non-crystalline SiO2 with 4.1 surface OH groups per square nanometer, (cyclopentadienyl)tris(dimethylamido)hafnium adsorbed on a full inhibitor layer of butylphosphonic acid (bound by BuPO3H2 + OH* → PC4H10O3* + H2O; 3.4 per nm²), 1.45 nm² surface unit cell | transition-state theory on r2SCAN+rVV10 (remark: not checked against measurements; one patch of a glass that a learned potential made; the slab has a lower form; with estimated vibrations) | log10 of the first-order rate constant for molecular desorption in s⁻¹ at 150 °C: 12.1
elementary step cyclo[CH2CH2CH2CH2CH2CH2]* → cyclo[CH2CH2CH2CH2CH2CH]* + H* on the Co(0001) surface | RPBE//rev-vdW-DF2 (remark: the reactant is unbound in this method, so this means little) | activation energy from the adsorbed reactant: 1.18 eV
carbon substituted for silicon at the coincidence interface between silicon-terminated CoSi2(111) and ruthenium (0001), one impurity atom per 0.86 nm², near-coincidence match of 7:13 surface cells, in-plane rotation 5.2°, misfit accommodated by straining the ruthenium 2% and 2% | r²SCAN (remark: this method missed its lab check; an idealized interface, with no sites tried inside the Ru; the conductor would break within itself first) | Δ(2γ_int) per solute atom in the Rice-Wang model, solute on the Ru fracture surface (negative = embrittling): -0.59 eV | work of separation with solute minus that without, per area (solute on the Ru side of the fracture): -0.11 J m⁻²
MgAl2O4 glass, reaction Al-O + H2O → Al-OH + H-O of one molecule with one Al-O bond, reaction at Al in 5-fold O coordination, cleaving a representative 1.82 Å bond to O that is linked to 2 Al and 1 Mg at 98° and 116° to the cleaved bond | PBE0-D3(BJ) on r2SCAN+rVV10 geometries (remark: a learned potential made the glass; the molecule falls apart with no barrier) | calculated band gap Eg of the simulation cell (Γ point, product): 6.00 eV
hydroxylated m-ZrO2(-111) surface (4.5 bridging OH/nm²), tricarbonyl(trimethylenemethane)ruthenium adsorbed on a full inhibitor layer of trimethoxy(propyl)silane (bound by Si(nPr)(OMe)3 + H* → SiC5H13O2* + CH4O; 2.3 per nm²), 1.33 nm² surface unit cell | transition-state theory on ωB97M-V//r2SCAN+rVV10 (remark: not checked against measurements; with estimated vibrations) | log10 of the first-order rate constant for molecular desorption in s⁻¹ at 150 °C: 12.3
hydroxylated wurtzite ZnO(0001) surface with 5.6 OH per nm² in bridge sites, In atom (in C2H6In; bonded to 2 C, and to 2 O of the surface) of the adsorbed product of the step O-H* + InMe3 → O-InMe2* + CH4, surface coverage 0.92 nm⁻² | r2SCAN+rVV10 (remark: the slab has an unscreened polarization field; the product may have lower forms) | min. In-C bond distance: 2.16 Å | max. In-C bond distance: 2.17 Å | shortest In–O_surf bond distance: 2.12 Å | longest In–O bond length to the surface: 2.18 Å | vertical offset Δz from the highest non-H atom of the pre-adsorption surface: 1.6 Å
gas-phase electron-impact dissociative ionization e + AlFBr2 → AlBr2⁺ + F + 2e | r2SCAN-D4//ωB97X-D3(BJ) (remark: not checked against measurements) | minimum energy thermochemically required for the reaction at 0 K: 14.07 eV
Ru(0001), with a full layer of H in fcc hollows, C atom (bonded to 3 H, and to 3 Ru of the surface) of intact adsorbed CH2, coverage 0.99 per nm² | PBEsol ΔSCF on r2SCAN+rVV10 geometries (remark: not checked against measurements; a bond of the surface opens) | ΔBE(C 1s) vs. C bonded to 4 H in gas-phase CH4, after adding the work function Φ of the adsorbate-free surface: -1.76 eV
AlCpI2 adsorbed on Al/Ni-terminated NiAl(110) | detailed balance with unit sticking on rev-vdW-DF2 (remark: this method missed its lab check on binding energies; some starts fell apart, so it may be short-lived) | log10 of the desorption rate constant in s⁻¹ at 200 °C: -2.6 | log10 of the desorption rate constant in s⁻¹ at 300 °C: 0.8 | log10 of the desorption rate constant in s⁻¹ at 400 °C: 3.2
c-indium oxide, pair made of an In vacancy defect and a Mg-for-In substitution (Vac_In–Mg_In), charge 0, spin 1, on the In site with 6 O at a mean 2.18 Å and the In site with 6 O at a mean 2.19 Å, about C1 symmetry, nucleus: In with 5 O at 2.08 to 2.18 Å, 3.62 Å from the atom with the most spin | PBEsol on HSE06 geometries | CQ(¹¹⁵In): 332 MHz | atomic spin population (Voronoi partitioning): 0.003 electrons
the gas-phase dissociation ZrCpF2⁻ → ZrF2 + Cp⁻ | ωB97M-V//ωB97X-D3(BJ) (remark: not checked against measurements; a ground state's spin is unsure) | 0 K dissociation energy: 3.34 eV
amorphous InGaZnO4, Ga atom (bonded to 4 O; 2.40 Å from the defect) at interstitial H (charge -1; as a hydroxyl; nearest metals Ga at 2.4 Å, Ga at 2.4 Å, Zn at 2.6 Å, Zn at 3.1 Å and Zn at 3.1 Å) | r²SCAN (remark: not checked against measurements; a learned potential made the glass; metals trap two of the electrons, and in HSE06 such forms are almost never as stable as charge +1; includes a lasting rearrangement of the glass; without the cell's charged background, about 0.2 eV higher per unit of positive charge; with the core hole its sign may differ) | initial-state contribution to the Ga 1s binding energy shift from the average over Ga atoms in the defect-free film: -0.12 eV | ΔEB(Ga 1s, initial state) with respect to the same site in the defect-free cell: 0.17 eV